First-principles data

r2SCAN+rVV10 gives the band of the bend of OH bonded to Si (the highest in wavenumber of 3 such; one mode per cell) at the reacting site after the step O-H* + O-MoOCl3* → (O)2MoOCl2* + HCl (earlier: MoOCl4 binds at O-H and loses Cl as HCl) on a-SiO₂ surface at a coverage of 4.1 OH/nm² (cell covering 1.5 square nanometres) (remark: such values missed their lab check in r2SCAN+rVV10; one small patch, and a learned potential made the glass; the product may have lower forms) a harmonic frequency of 1094 cm^-1. RPBE//rev-vdW-DF2 gives H loss from SiH₃CH₃* to give SiH₂CH₃* and H* on the Si-terminated (10-11) facet of hexagonal-phase MoSi₂ (remark: the reactant is unbound in this method, so this means little) an activation energy (E_a) relative to the adsorbed reactant state of 0.69 eV. rev-vdW-DF2 predicts that the band of the bend of OH bonded to Si (mixed with the Si-O stretch of OH bonded to Si; motion of the slab's own bonds; 5 modes per cell) at the reacting site after the step O-H* + HfCl4 → O-HfCl3* + HCl on Si(111) with a full monolayer of OH groups in on-top sites (cell covering 1.2 square nanometres) (remark: not checked against measurements; an idealized termination; the product may have lower forms) has an absolute IR intensity A per cell (E-field perpendicular to the surface) of 27 km/mol. vdW-DF2 predicts that OH/(2×2)-O/Pt(111) with a quarter monolayer of fcc-site O (molecularly adsorbed at 0.94 per nm²) has a length of the shortest adsorbate-to-surface O-Pt bond of 2.04 Å. r²SCAN predicts that Zn at the Σ9 symmetric tilt grain boundary with [1-10] tilt axis and (221) habit plane in fcc Rh (0.87 nm² per solute atom) (remark: only its sign was checked against measurements; the host has moments that may be an artifact) has a Rice-Wang change in cleavage work per impurity atom (negative when embrittling), impurity at its minimum-energy site on either cleaved surface of -0.69 eV and a ΔW_sep per unit area with the solute on its preferred fracture surface, at the most stable site of -0.13 J m⁻². HSE06 gives 2 F added to a regular As-As bond near the interface of Al₂O₃ on the As-terminated (001) face of GaAs (1.0 Å into the GaAs from its upper (001) interface with Al₂O₃, arsenic-terminated (interface 1)) (remark: one site in one model; the passivant doesn't stay bonded at the defect; the defect moves or rebonds away from this site) an integrated spin density in charge state -1 of 1 μ_B and a maximum on-site spin moment from Hirshfeld partitioning, on As, charge state -1 of 0.56 μ_B. r2SCAN with HSE06 band edges predicts that interstitial Co in tetragonal hafnium(IV) oxide (chemical potentials referenced to the elemental phases) (remark: a lower state may be missing; not checked against measurements) has a midgap formation energy of 2.93 eV and a most stable charge state with the Fermi level at midgap of 1 e. harmonic transition-state theory on RPBE//rev-vdW-DF2 predicts that F atom transfer from adsorbed AlClF₂ to the Al-terminated NiAl(100) surface, leaving AlClF* has a log10(k_1/s⁻¹), forward step, T = 200 °C of 9.6, a log10(k_1/s⁻¹), forward step, T = 300 °C of 10.2, a log10(k_1/s⁻¹), forward step, T = 400 °C of 10.6, a base-10 logarithm of the per-site reverse rate constant in s⁻¹ at 300 °C and unit coverages of 8.8 and a reactive sticking coefficient at 300 °C (log10) of 0.0. r2SCAN+rVV10 predicts that the band of the antisymmetric C-H stretch of CH3 bonded to three Ru (4 modes per cell) at the reacting site before the step AlMe2* → AlMe* + Me* (earlier: AlMe3 monomer dissociates at its bond to Me) on bare Ru(0001) (1.0 nm² cell) (remark: such values missed their lab check in r2SCAN+rVV10; one Me had left the Al atom beforehand, which the equation doesn't show; other bonds also changed, which the equation doesn't show) has a lowest harmonic normal-mode frequency within the band of 2814 cm^-1 and a harmonic wave number of the uppermost mode in the band of 2860 cm^-1. r²SCAN predicts that the Ga–N complex (Ga_Al–Nᵢ) in wurtzite aluminium nitride (charge +1, Cs symmetry, local vibrational mode: the only one, mainly a stretch of N-N) has a harmonic vibrational frequency of 1512 cm^-1, a harmonic frequency ω with nitrogen-15 substituted for the defect's nitrogen-14 atom of 1486 cm^-1 and a harmonic frequency with ¹⁵N substituted for ¹⁴N at an N site 1.27 Å from the defect N atom of 1488 cm^-1. r2SCAN on HSE06 geometries predicts that the Be–Mg complex (Be_Ga–Mg_Ga) in monoclinic gallium sesquioxide (charge -1, spin 1/2, on the Ga site with 4 O at a mean 1.84 Å and the Ga site with 6 O at a mean 2.00 Å, about C1 symmetry, nucleus: O with 1 Be at 1.66 Å and 2 Ga at 1.93 Å, 2.63 Å from the atom with the most spin) (remark: in a test radical the isotropic part was over 25% off the all-electron value) has an isotropic ¹⁷O HFCC of -8.29 MHz and an anisotropic ¹⁷O hyperfine coupling constant b (A∥ = a + 2b) of -11.1 MHz. PBEsol on r2SCAN geometries gives amorphous La₂Si₂O₇ with one added Ga atom (average of the lowest-energy sites of the cells) (remark: not checked against measurements; a learned potential made the glass) a (+/3+) charge transition level above the VBM of 2.51 eV and a (0/+) charge transition level above the VBM of 3.56 eV. DD-RSH-CAM predicts that Au at the Ce position in fluorite ceric oxide has a closest gold–oxygen distance, charge state +1 of 2.05 Å, an Au off-site displacement, q = +1 of 0.00 Å, a closest gold–oxygen distance, charge state -1 of 1.97 Å, an Au off-site displacement, q = -1 of 1.17 Å, a closest gold–oxygen distance, charge state -3 of 2.58 Å and an Au off-site displacement, q = -3 of 0.01 Å. r²SCAN predicts that W-substituted Zn₂SnO₄ (P₄₁₂₂) (6.25% Sn-site substitution, [W] = 7.7×10²⁰ cm⁻³) (periodic charge-neutral doping, pristine r2SCAN lattice constants) (remark: not checked against measurements) has a mean linear eigenstrain of the cell of 0.102 %, a stress-free strain along c of 0.104 %, a stress-free strain perpendicular to c of 0.101 %, a linear lattice dilation per unit dopant density of 1.32 Å³ and a calculated lattice-strain component of ΔE_g upon doping of -0.013 eV. PBEsol gives Cl substituting for Si at the metastable form of the coincidence interface of C54 TiSi2(001) with N-terminated TiN(111) (1.38 nm² per solute atom, 7:19 coincidence of surface unit cells, 4.2° in-plane rotation, strain in TiN of -3.1% and -3.6%, a-axis shortest and c-axis longest) (remark: not checked against measurements; an idealized interface, with no sites tried inside the TiN; the clean interface may be only metastable) a ΔE_seg for the lowest-energy segregation site, bulk TiSi₂ substitutional reference (negative = attractive) of -1.29 eV. r2SCAN ΔSCF on r2SCAN+rVV10 geometries gives a surface Zr atom (bonded to 6 O, and to S of the adsorbate; 1.1 Å below the adsorbate-free surface's top heavy atom) beside intact adsorbed BuSH on pristine monoclinic ZrO₂(-111) (θ = 0.75 nm⁻²) (remark: its lab check passed, but had no case like this; its calibration, in a metal, may not carry over; at best metastable, as a reacted form is lower; less sure for a transition metal in a compound) an E_B(Zr 3d5/2) (adsorbate-free surface E_vac = 0, calibrated to one experimental line) of 186.80 eV. harmonic transition-state theory on rev-vdW-DF2 predicts that the surface reaction SiH₂Cl₂* → SiHCl₂* + H* over IrSi(011), Si-terminated, axes b < a < c, with a preadsorbed Cl density of 8.9 per nm² (1.57 nm² of surface per periodic cell) (remark: this method missed its lab check on clean surfaces' barriers) has a log10(k_1/s⁻¹), forward step, T = 200 °C of 1.9, a log10(k_1/s⁻¹), forward step, T = 300 °C of 3.5, a log10(k_1/s⁻¹), forward step, T = 400 °C of 4.6 and a log₁₀ of the reaction probability per gas-surface collision at 300 °C, without blocking by the layer of -10.0. HSE06 + one-dimensional multiphonon theory predicts that Ag on In's site in zinc-blende InP (space group F-43m) (net spin 2 μB at charge 0 and 1 μB at charge -1) (remark: from an extrapolated curve; other routes probably dominate; such values missed their lab check badly, and real capture can be far faster) has a hole capture cross section by direct multiphonon emission at room temperature for the defect in charge state -1 of 5.6e-15 cm², a hole capture cross section by direct multiphonon emission at 150 K for the defect in charge state -1 of 1.8e-15 cm², a hole capture cross section by direct multiphonon emission at 450 K for the defect in charge state -1 of 1.1e-14 cm², a C_p (300 K, direct multiphonon capture, defect charge q = -1 before capture) of 8e-08 cm³/s and an activation energy of the hole capture cross section near 300 K for charge state -1 of 0.05 eV. LAK ΔSCF on r2SCAN geometries gives an O atom (neighbours Ga at 1.86 Å (which has 4 O), Ga at 1.89 Å (4 O), Ga at 2.00 Å (4 O); 2.58 Å from the defect) at an O vacancy holding one H (charge +1; as H on metal; the missing O was bonded to 2 Ga and 1 Zn; nearest metals Ga at 1.7 Å, Zn at 1.8 Å, Ga at 3.0 Å, Zn at 3.3 Å and Ga at 3.5 Å) in amorphous gallium zinc oxide with an atomic Ga:Zn ratio of 2:1 (remark: not checked against measurements; a learned potential made the glass; without the cell's charged background, about 0.2 eV higher per unit of positive charge) an O 1s binding energy relative to the average for oxygen in the defect-free film of 0.19 eV. r2SCAN+rVV10 gives an unsupported monoclinic θ-Al₂O₃(010) film (C2/m, 10 cation layers) (Miller indices referred to a 11.8 × 2.9 × 5.6 Å cell, 3 H₂O adsorbed per 64 Å² surface cell on each side) (remark: not checked against measurements; sensitive to the arrangement of H; the k-mesh can miss a band edge) an average ionization potential of the two surfaces of 7.40 eV, an electron affinity E_vac − E_C (avg. of both sides) of 2.38 eV and a calculated band gap E_g (counting any surface states) of 5.0 eV. ωB97M-V/SMD//B3LYP-D4 predicts that the aqueous cleavage of the Si-Ge bond of SiH2(GeH3)-GeH3 (a cluster model of SiGe) by OH⁻ (4 further explicit waters, etchant at 1 mol/L, associative path) (remark: this method missed its lab check) has a ΔG_RC relative to isolated reactants (T = 25 °C) of 29.3 kJ mol⁻¹, a Gibbs free energy of the first transition state (Si-O bond formation) relative to the separated reactants at 25 °C of 51.0 kJ mol⁻¹, a free-energy difference at 25 °C (first intermediate, an adduct, minus separated reactants) of 25.2 kJ mol⁻¹, a Gibbs free energy of the second intermediate (bond cleaved, new group on the central atom) relative to the separated reactants at 25 °C of 12.8 kJ mol⁻¹, a Gibbs free energy of TS3 (H transfer) relative to the separated reactants at 25 °C of 24.8 kJ mol⁻¹ and a ΔG(separated reactants → product complex) at 25 °C of -61.8 kJ mol⁻¹. HSE06 on r2SCAN geometries predicts that a Ga atom (bonded to 4 O; 3.93 Å from the defect) at an O vacancy with one H 2.7 Å away (charge -1; as H on metal; the missing O was bonded to 2 In and 1 Zn; the metals nearest to the vacant site are Zn at 1.7 Å, In at 1.7 Å, In at 2.3 Å, Zn at 3.2 Å and In at 3.3 Å) in amorphous InGaZnO₄ with a low mass density of 5.53 g cm⁻³ (remark: such values missed their lab check; a learned potential made the glass; metals trap two of the electrons, and in HSE06 such forms are almost never as stable as charge +1) has a gallium-71 quadrupolar coupling C_Q of 15.7 MHz. r2SCAN with semicore states predicts that an In atom (bonded to 6 O at 2.12 to 2.26 Å) in amorphous In-Ga-Zn oxide (In:Ga:Zn = 5:1:6) (defect-free, quenched sample 7) (remark: such values missed their lab check, which had only other elements; a learned potential made the glass) has a ¹¹⁵In quadrupole coupling C_Q (eQV_zz/h) of -127 MHz. rev-vdW-DF2 gives the band of the N-H stretch of NH bonded to Hf and Si (one mode per cell) at the reacting site after the step N-H* + Hf(NMe2)4 → N-Hf(NMe2)3* + HNMe2 on a-Si₃N₄ surface (4.3 NH₂ nm⁻², 4.3 NH nm⁻²) (cell covering 1.2 square nanometres) (remark: not checked against measurements; one small patch, and a learned potential made the glass; the product may have lower forms) an absolute IR intensity A per cell (E-field perpendicular to the surface) of 0.5 km/mol.